Simulation summary

At the r²SCAN level, hexagonal CaLaGa in P6_3/mmc, #194 shows a nearest neighbours (La–Ga) of 3.10 Å and a nearest neighbours (Ca–Ca) of 3.47 Å.
According to r2SCAN+U+rVV10, triclinic Tl6Mn3Br14 in P1, #1 has a nearest neighbours (Mn–Br) of 2.47 Å and a nearest neighbours (Tl–Br) of 2.70 Å.
At the r2SCAN+rVV10 level, orthorhombic CaYAuTe3 in Cmcm, #63 shows a nearest neighbours (Au–Te) of 2.74 Å, a nearest neighbours (Y–Te) of 3.08 Å and a nearest neighbours (Ca–Te) of 3.24 Å.
At the r2SCAN+U+rVV10 level, rhombohedral HgMnBr4 in R-3m, #166 shows a nearest neighbours (Mn–Br) of 2.72 Å and a nearest neighbours (Hg–Br) of 2.81 Å.